Simulation summary

At the HISS level, interstitial O near the monoclinic HfO2(001)/amorphous SiO2 interface (2.2 Å into the monoclinic HfO2 from interface 1, bonded to 2 Hf + 1 O at charge +2, bonded to 2 Hf + 1 Si at charge -2) (remark: one site in one model; the defect moves or rebonds away from this site; not converged with the cell's size; its depth differs with its charge; the same calculation in HSE06 missed its lab check) shows an ε(0/-2) − E_VBM (monoclinic HfO2) of 2.58 eV.